We ran HSE06 on r²SCAN+rVV10 geometries on zinc blende AlN doped with 25% Y on the cation sites (stress-free, one quasi-random Al36Y12N48 cell) (remark: not checked against measurements) and found that its energy relative to the wurtzite phase is 155.3 meV per formula unit.
We ran r²SCAN+rVV10 on cubic rocksalt (B1) AlN with 4.17% boron substitution on the cation sublattice (stress-free, one quasi-random Al46B2N48 cell) (remark: this method missed its lab check) and found that its energy relative to the wurtzite phase is 350.3 meV per formula unit.
When zinc blende GaN doped with 4.17% Er on the cation sites (stress-free, one quasi-random Ga46Er2N48 cell) is calculated with LDA (remark: not checked against measurements), the energy relative to the wurtzite phase is 16.3 meV per formula unit.
When rock salt ZnO with Na on 16.7% of the cation sites and Al on 16.7% of the cation sites (stress-free, one quasi-random Zn32Na8Al8O48 cell) is calculated with LDA (remark: the same calculation in r2SCAN+rVV10 missed its lab check), the energy relative to the wurtzite phase is 28.5 meV per formula unit.
When zinc blende AlN with Zr on 6.25% of the cation sites and compensating vacancies on 2.08% of the cation sites (stress-free, one quasi-random Al44Zr3N48 cell) is calculated with PBEsol (remark: not checked against measurements), the energy relative to the wurtzite phase is 58.1 meV per formula unit.
When layered hexagonal phase of ZnO with a magnesium cation fraction of 41.7%, constrained to stay flat (stress-free, one quasi-random Zn28Mg20O48 cell) is calculated with r2SCAN (remark: not checked against measurements), the energy relative to the wurtzite phase is 35.7 meV per formula unit.
We ran HSE06 on r²SCAN+rVV10 geometries on layered hexagonal (held flat) GaN with O on 12.5% of anion sites and compensating vacancies on 4.17% of cation sites (stress-free, Ga46N42O6 cell) (remark: not checked against measurements) and found that its energy relative to the wurtzite phase is 433.7 meV per formula unit.
When layered hexagonal phase of ZnO with a calcium cation fraction of 25%, constrained to stay flat (stress-free, one quasi-random Zn36Ca12O48 cell) is calculated with HSE06 on r²SCAN+rVV10 geometries (remark: not checked against measurements), the energy relative to the wurtzite phase is 90.8 meV per formula unit.
When layered hexagonal GaN alloyed with Ca and Ta (25% and 12.5% of the cation sublattice, respectively), flat layers imposed (stress-free, one quasi-random Ga30Ca12Ta6N48 cell) is calculated with r2SCAN (remark: not checked against measurements), the energy relative to the wurtzite phase is 230.0 meV per formula unit.
When layered hexagonal Al₀.₆₇Sc₀.₃₃N with Ti donors on 6.25% of the cation sublattice and compensating metal-site vacancies on 2.08% of it, flat layers imposed (stress-free, one quasi-random Al28Sc16Ti3N48 cell) is calculated with PBEsol (remark: not checked against measurements), the energy relative to the wurtzite phase is 6.5 meV per formula unit.
We ran HSE06 on r²SCAN+rVV10 geometries on B1-phase AlN with Li occupying 4.17% and Ti occupying 8.33% of cation sites (stress-free, one quasi-random Al42Ti4Li2N48 cell) (remark: the same calculation in r2SCAN+rVV10 missed its lab check) and found that its energy relative to the wurtzite phase is 206.4 meV per formula unit.
We ran r²SCAN+rVV10 on cubic rocksalt (B1) AlN with 16.7% lutetium substitution on the cation sublattice (stress-free, one quasi-random Al40Lu8N48 cell) (remark: this method missed its lab check) and found that its energy relative to the wurtzite phase is 314.3 meV per formula unit.
When (Hf, C)-codoped rock-salt Al₀.₇₅Sc₀.₂₅N with 8.33% of the cations replaced by Hf and 8.33% of the anions by C (stress-free, one quasi-random Al32Sc12Hf4C4N44 cell) is calculated with PBEsol (remark: the same calculation in r2SCAN+rVV10 missed its lab check), the energy relative to the wurtzite phase is 56.8 meV per formula unit.
When zinc blende AlN co-doped with 25% Zn and 12.5% Ta on the cation sites (stress-free, one quasi-random Al30Zn12Ta6N48 cell) is calculated with LDA (remark: not checked against measurements), the energy relative to the wurtzite phase is 59.2 meV per formula unit.
We ran r2SCAN on layered hexagonal phase of GaN with a neodymium cation fraction of 8.33%, constrained to stay flat (stress-free, one quasi-random Ga44Nd4N48 cell) (remark: not checked against measurements) and found that its energy relative to the wurtzite phase is 435.8 meV per formula unit.
We ran r2SCAN on the planar-constrained layered hexagonal phase of Al₀.₆₇Sc₀.₃₃N with 8.33% of the cations replaced by Ca and 8.33% of the anions by O (stress-free, one quasi-random Al28Sc16Ca4N44O4 cell) (remark: not checked against measurements) and found that its energy relative to the wurtzite phase is 106.4 meV per formula unit.
When layered hexagonal (held flat) Al0.67Sc0.33N with Hf on 12.5% of the cation sites and compensating vacancies on 4.17% of the cation sites (stress-free, one quasi-random Al24Sc16Hf6N48 cell) is calculated with r2SCAN (remark: not checked against measurements), the energy relative to the wurtzite phase is 44.9 meV per formula unit.
We ran PBEsol on layered hexagonal GaN alloyed with Mg and Nb (25% and 12.5% of the cation sublattice, respectively), flat layers imposed (stress-free, one quasi-random Ga30Mg12Nb6N48 cell) (remark: not checked against measurements) and found that its energy relative to the wurtzite phase is 190.5 meV per formula unit.
We ran HSE06 on r²SCAN+rVV10 geometries on zinc blende AlN co-doped with 12.5% Zn and 12.5% Zr on the cation sites (stress-free, one quasi-random Al36Zn6Zr6N48 cell) (remark: not checked against measurements) and found that its energy relative to the wurtzite phase is 38.4 meV per formula unit.
When zinc blende Ga₀.₇₅Sc₀.₂₅N doped with 16.7% Al on the cation sites (stress-free, one quasi-random Ga28Sc12Al8N48 cell) is calculated with r²SCAN+rVV10 (remark: not checked against measurements), the energy relative to the wurtzite phase is 55.0 meV per formula unit.
When layered hexagonal Zn₀.₆₇Mg₀.₃₃O with Y donors on 8.33% of the cation sublattice and compensating metal-site vacancies on 4.17% of it, flat layers imposed (stress-free, one quasi-random Zn26Mg16Y4O48 cell) is calculated with PBEsol (remark: not checked against measurements), the energy relative to the wurtzite phase is 48.0 meV per formula unit.
We ran PBEsol on layered hexagonal phase of Al₀.₇₅Sc₀.₂₅N with a lanthanum cation fraction of 4.17%, constrained to stay flat (stress-free, one quasi-random Al34Sc12La2N48 cell) (remark: not checked against measurements) and found that its energy relative to the wurtzite phase is 129.7 meV per formula unit.
We ran LDA on rock salt GaN with In on 16.7% of the cation sites (stress-free, one quasi-random Ga40In8N48 cell) (remark: the same calculation in r2SCAN+rVV10 missed its lab check) and found that its energy relative to the wurtzite phase is 818.9 meV per formula unit.
When cubic rocksalt (B1) GaN with 58.3% scandium substitution on the cation sublattice (stress-free, one quasi-random Sc28Ga20N48 cell) is calculated with PBEsol (remark: the same calculation in r2SCAN+rVV10 missed its lab check), the energy relative to the wurtzite phase is 20.1 meV per formula unit.
When layered hexagonal phase of GaN with an ytterbium cation fraction of 8.33%, constrained to stay flat (stress-free, one quasi-random Ga44Yb4N48 cell) is calculated with HSE06 on r²SCAN+rVV10 geometries (remark: not checked against measurements), the energy relative to the wurtzite phase is 418.5 meV per formula unit.
When layered hexagonal phase of GaN with a boron cation fraction of 25%, constrained to stay flat (stress-free, one quasi-random Ga36B12N48 cell) is calculated with r²SCAN+rVV10 (remark: not checked against measurements), the energy relative to the wurtzite phase is 344.6 meV per formula unit.
We ran LDA on zinc blende Al₀.₈₃Sc₀.₁₇N doped with 2.08% Gd on the cation sites (stress-free, one quasi-random Al39Sc8GdN48 cell) (remark: not checked against measurements) and found that its energy relative to the wurtzite phase is 72.8 meV per formula unit.
When layered hexagonal phase of ZnO with a strontium cation fraction of 16.7%, constrained to stay flat (stress-free, one quasi-random Zn40Sr8O48 cell) is calculated with r2SCAN (remark: not checked against measurements), the energy relative to the wurtzite phase is 136.3 meV per formula unit.
When B1-phase AlN with Ca occupying 25% and Zr occupying 25% of cation sites (stress-free, one quasi-random Al24Ca12Zr12N48 cell) is calculated with PBEsol (remark: the same calculation in r2SCAN+rVV10 missed its lab check), the energy relative to the wurtzite phase is 36.5 meV per formula unit.
When zinc blende GaN doped with 8.33% La on the cation sites (stress-free, one quasi-random Ga44La4N48 cell) is calculated with PBEsol (remark: not checked against measurements; sensitive to the k-mesh or electronic state), the energy relative to the wurtzite phase is 16.0 meV per formula unit.
We ran PBEsol on vacancy-compensated Zn-substituted B1-Al₀.₆₇Sc₀.₃₃N (dopant cation fraction 12.5%, 4.17% of N sites empty) (stress-free, one quasi-random Al26Sc16Zn6N46 cell) (remark: the same calculation in r2SCAN+rVV10 missed its lab check) and found that its energy relative to the wurtzite phase is 17.5 meV per formula unit.
We ran PBEsol on zinc blende Al0.83Sc0.17N with Y on 12.5% of the cation sites (stress-free, one quasi-random Al34Sc8Y6N48 cell) (remark: not checked against measurements) and found that its energy relative to the wurtzite phase is 97.3 meV per formula unit.